When the gas-phase oxidative addition Ru(C2H5)Cp(CO) + PH3 → RuH(C2H5)(PH2)Cp(CO) is calculated with r2SCAN-D4//ωB97X-D3(BJ) (remark: the same calculation in ωB97M-V missed its lab check on activation energies), the enthalpic barrier at 298 K from infinitely separated reactants along the singlet reaction path is -5.9 kJ mol⁻¹.
When a parallel bilayer of CdI2-type CaBr2 in AbC AbC stacking (sites lettered from the bottom, anions in capitals) is calculated with DFT (LDA) (remark: not checked against measurements), the VBM energy with the top-side vacuum level set to zero is -7.542 eV and the E_CBM − E_vac (top side) is -3.105 eV.
When the oxidation of the Ge–Si bond in SiGe (modeled as a GeH(OH)₂-SiH₃ cluster) by H₂O₂ together with F⁻ in aqueous solution (3 additional explicit waters, 1 M preassociated etchant, alternative (not the lowest) path, multistep oxidation) is calculated with ωB97M-V/C-PCM//B3LYP-D4 (remark: this method missed its lab check; rough, as a constrained structure stands in for a saddle; ωB97M-V's barriers for Ge and SiGe are far above those from measured etch rates), the free energy of activation ΔG_act (25 °C, max. rise from reactants or any prior minimum) is 66.1 kJ mol⁻¹.
When V_O near the a-HfO₂/a-SiO₂ interface (distance from interface 1 into the amorphous HfO₂: 2.7 Å) is calculated with DFT-HSE06 (remark: one site in one model; includes a wider rearrangement of the stack; a lower structure may be missing; this method missed its lab check), the defect level (+2/+1) above EV of a-HfO₂ is 4.07 eV.
We ran PBEsol on HSE06 geometries on a complex of Mg replacing In and a P-on-In antisite (MgIn–PIn) in InP (charge 0, spin 1/2, about C1 symmetry, nucleus: P with 1 P at 2.27 Å and 3 In at 2.61 to 2.68 Å, 4.0 Å from the atom with the most spin) and found that its atomic spin population (Voronoi partitioning) is 0.068 electrons.
We ran RPBE on r2SCAN geometries on vacancy-mediated Mg diffusion in TiSi (Pnma, #62) (on the Si site, paired with a V_Si, axes b < c < a) (remark: the same calculation in r2SCAN missed its lab check; an upper bound) and found that its diffusion activation energy at constant vacancy concentration is 2.70 eV.
When atomic Co adsorbed on Co/Si-terminated CoSi(100) precovered with 12.8 Si per nm² (1.17 nm² of surface per periodic cell) is calculated with rev-vdW-DF2 (remark: this method missed its lab check on clean surfaces; the surface itself rearranges), the E_f vs. bulk Co is -0.21 eV and the shift in adsorption energy vs. the clean surface (positive if weaker) is -1.33 eV.
We ran LAK on r2SCAN geometries on ZnTe (F-43m) with 6.25% of the Zn atoms replaced by Al (1.1×10²¹ cm⁻³) (neutral dopants in a periodic supercell, lattice constants fixed at the undoped r2SCAN+rVV10 values, without SOC) (remark: the same calculation in HSE06 missed its lab check) and found that its calculated Eg(charged) − Eg(neutral) for the undoped host with as many extra electrons in jellium is -0.010 eV.